Within rev-vdW-DF2 on r²SCAN+rVV10 geometries, one N2 molecule in amorphous carbon hydrogenated to 36 at.% H (model composition C₉₆H₅₄) (at one cell's bottleneck, in a ring of 26 C atoms, centred 1.4 Å from the nearest atom of the undisturbed glass, closest contact N to H 1.69 Å) (remark: not checked against measurements; the glass is a bond-switching model; for the intact gas, which may also react with the glass) is found to have a gas permeation barrier, taken as the maximum insertion energy along the easiest path through the glass with respect to the free gas of 2.32 eV and a diffusion barrier (highest point on the lowest-barrier path through the glass, relative to the lowest-energy site) of 2.60 eV.
Within r²SCAN+rVV10//rev-vdW-DF2, CCHCHCHC_ads on iridium (111) (remark: the same calculation in rev-vdW-DF2 missed its lab check) is found to have a formation energy w.r.t. CH₄(g) + H₂(g) of 4.77 eV.
Within ωB97M-V//r²SCAN+rVV10 with a CCSD(T) cluster correction, the reaction SiHCl3(g) + H* → SiHCl2* + HCl(g) (exchange with a surface group; the two bonds swap partners) at a surface Ge atom on H-passivated Ge(111) (1.25 nm² cell) (remark: not checked against measurements) is found to have an activation energy from the adsorbed state of 2.28 eV, a transition-state energy relative to the separated reactants of 1.97 eV, a reverse barrier from the adsorbed products of 1.81 eV and an overall reaction barrier, maximum energy rise from any state to a subsequent state, including product desorption of 2.28 eV.
an isolated neutral Rb–La atom pair (lowest electronic state found, relative to the separate atoms) was studied in scalar-relativistic ωB97M-V (remark: not checked against measurements), where its two-body interaction energy at 0.35 Å separation equals 8102.5 eV, its two-body interaction energy at 0.4 Å separation equals 5536.5 eV, its two-body interaction energy at 0.45 Å separation equals 3946.2 eV, its two-body interaction energy at 0.5 Å separation equals 2918.3 eV, its two-body interaction energy at 0.6 Å separation equals 1693.0 eV and its two-body interaction energy at 0.7 Å separation equals 997.3 eV.
Within r²SCAN+rVV10 + transition-state theory with a kT/h prefactor, an Al dangling bond (backed by three N) near the interface of Si3N4 on the polar faces of Al0.25Ga0.75N (0.7 Å into the Al0.25Ga0.75N from interface 1, the metal face, (0001), of Al0.25Ga0.75N against Si3N4, total charge 0, reaction: Al• + H2 → Al-H + H) (remark: one path at one site in one model; the H2 is bound to the site; the released atom ends up bonded, not free; not checked against measurements) is found to have a log10 of the forward rate constant (s⁻¹) from the ZPE-corrected barrier at 125 °C of 7.0, a log10 of the forward rate constant (s⁻¹) from the ZPE-corrected barrier at 400 °C of 9.6, a log10 of the ZPE-corrected reverse rate constant in s⁻¹ at 125 °C of 0.0 and a log10 of the ZPE-corrected reverse rate constant in s⁻¹ at 400 °C of 5.5.
Within r²SCAN+rVV10, a surface Ni atom (bonded to 6 Al and 4 Ni, and to Si of the adsorbate; 0.1 Å below the adsorbate-free surface's top heavy atom) beside reacted SiH(NMe2)3 (split into C6H18N3Si (on Al and Ni) and H (on Ni)) on bare NiAl(110) (coverage 1.08 per nm²) (remark: other products may be lower) is found to have a shortest Ni–Al bond length of 2.43 Å, a longest Ni–Al bond length of 2.53 Å, a Ni-Ni bond length (min) of 2.79 Å, a maximum Ni–Ni bond length of 3.03 Å and a substrate–adsorbate bond distance d(Ni–Si) of 2.19 Å.
The intrinsic stacking fault on (111) in BN (space group F4̄3m, no. 216) (under 3% tensile strain along the plane's normal, counting the work against that constant stress) was studied in HSE06 on r²SCAN geometries (remark: not checked against measurements), where its fault energy per unit area equals 113 mJ/m².
Within PBEsol, an O interstitial in 4H-SiC (4H polytype, charge -2) is found to have a smallest eigenvalue of the on-site force-constant matrix of O of 21.4 eV/Å², an intermediate principal on-site spring constant k_mid of oxygen of 21.4 eV/Å² and a maximum principal value of the onsite force-constant tensor Φii of the oxygen atom of 24.8 eV/Å².
the gas-phase ion-pair formation e⁻ + GeH2(tBu) → GeH(tBu)⁺ + H⁻ + e⁻ was studied in CCSD(T)//ωB97X-D3(BJ) (remark: not checked against measurements), where its Eth (thermochemical, 0 K) equals 9.60 eV.
An O atom (bonded to 2 Ga and 2 Zn at 1.86 to 2.06 Å) in a-GaZnO (Ga:Zn = 1:5) (defect-free, quenched sample 2) was studied in r²SCAN with semicore states (remark: such values missed their lab check; a learned potential made the glass), where its ¹⁷O quadrupolar coupling constant C_Q equals -2.08 MHz.
An In atom (bonded to 5 O; to 6 O without the defect; 2.68 Å from the defect) at an O vacancy (charge +2; the missing O was bonded to 4 In; nearest metals In at 2.1 Å, In at 2.2 Å, In at 2.5 Å, In at 2.7 Å and Ga at 3.7 Å) in amorphous In-Ga oxide (In:Ga = 1:1) was studied in r2SCAN (remark: such values missed their lab check, which had only other elements; a learned potential made the glass), where its ¹¹⁵In NMR quadrupolar coupling parameter C_Q equals -163 MHz and its ηQ equals 0.23.
Within r²SCAN+rVV10, the reaction Si-O + H2O → Si-OH + H-O of one molecule with one Si-O bond in Si₂N₂O glass (at one 1.63 Å bond picked for a low transition state, with the attacked Si bonded to 3 O and 1 N, and the leaving O to 2 Si at an angle of 120° to the bond, with the molecule beside it, before it reacts) (remark: a learned potential made the glass) is found to have an internuclear distance r between the attacked silicon and the leaving oxygen of 1.67 Å, a d(Si–O) between the attacked atom and the O from the molecule of 1.91 Å, a distance of the transferred hydrogen atom from the molecule's oxygen atom of 0.98 Å and an O(leaving)–H(transferred) distance of 2.45 Å.